Q: What does r2SCAN give for O2Zr in P-43m, No. 215?
A: The electronic permittivity is 5.17, the lowest optical vibration at Γ is -107 cm⁻¹ and the highest vibration at Γ, with the longitudinal shift is 722 cm⁻¹.
In the lab, O2Zr (phase not stated) shows an electronic permittivity of 4.8 (from refractive index squared).

Task: estimate the r2SCAN result for OPb in P2_1/m, No. 11.
Answer: electronic permittivity 6.21

Task: estimate the r2SCAN result for KNO5Ti3 in Cmcm, No. 63.
Answer: electronic permittivity 4.91

Q: What does r2SCAN give for BiBrLa2O4 in P4mm, No. 99?
A: The electronic permittivity is 4.70, the lowest optical vibration at Γ is 53 cm⁻¹, the highest vibration at Γ, with the longitudinal shift is 545 cm⁻¹ and the mean frequency of the polar vibrations is 92 cm⁻¹.

Q: What does r2SCAN give for Cs2Pb2Si3O9 in R3?
A: The electronic permittivity is 2.85, the lowest optical vibration at Γ is 18 cm⁻¹ and the highest vibration at Γ, with the longitudinal shift is 1022 cm⁻¹.

Q: What does r2SCAN give for Li4O4Si in P4_2/m, No. 84?
A: The electronic permittivity is 2.49, the lowest optical vibration is 136 cm⁻¹, the highest vibration at Γ, with the longitudinal shift is 1021 cm⁻¹ and the polar coupling factor 1/ε∞ − 1/ε0 is 0.261.

Task: estimate the HSE06 result for BBiO3 in R3, No. 146.
Answer: electronic permittivity 3.81, lowest optical vibration at Γ 125 cm⁻¹ and highest vibration at Γ, with the longitudinal shift 1372 cm⁻¹

Q: What does r2SCAN give for Mg2RaS4Sr in Cm, No. 8?
A: The electronic permittivity is 4.35.

Q: What does r2SCAN give for Cd3Ge3O12Sc2 garnet?
A: The electronic permittivity is 3.97, the lowest optical vibration at Γ is 61 cm⁻¹, the highest vibration at Γ, with the longitudinal shift is 827 cm⁻¹ and the mean frequency of the polar vibrations is 117 cm⁻¹.

Q: What does r2SCAN give for BrI2La in Cmcm, No. 63?
A: The electronic permittivity is 4.60.

Q: What does r2SCAN give for Ca2SbO3(OH)3 in Pmn21?
A: The electronic permittivity is 3.14, the lowest optical vibration at Γ is 88 cm⁻¹, the highest vibration at Γ, with the longitudinal shift is 2910 cm⁻¹ and the mean frequency of the polar vibrations is 289 cm⁻¹.

Task: estimate the r2SCAN result for Ce5O13Sm2 in R3m, No. 160.
Answer: electronic permittivity 6.00, lowest optical vibration at Γ 35 cm⁻¹, highest vibration at Γ, with the longitudinal shift 616 cm⁻¹ and mean frequency of the polar vibrations 209 cm⁻¹

Q: What does r2SCAN give for Li2MgSb2Sr in P-3m1, No. 164?
A: The electronic permittivity is 10.11, the lowest optical vibration at Γ is 81 cm⁻¹, the highest vibration at Γ, with the longitudinal shift is 388 cm⁻¹ and the mean frequency of the polar vibrations is 132 cm⁻¹.

Q: What does r2SCAN give for KCdScTe3 in Cmcm?
A: The electronic permittivity is 7.18, the lowest optical vibration is 35 cm⁻¹, the highest vibration at Γ, with the longitudinal shift is 230 cm⁻¹, the largest principal Born charge of Sc is 5.03 e and the largest principal refractive index is 2.88.

Q: What does r2SCAN give for NaO12P3Sn4 in R3c, No. 161?
A: The electronic permittivity is 3.55.

Q: What does r2SCAN give for BiGaO3 in Cm, No. 8?
A: The electronic permittivity is 5.07, the lowest optical vibration at Γ is 89 cm⁻¹ and the mean frequency of the polar vibrations is 112 cm⁻¹.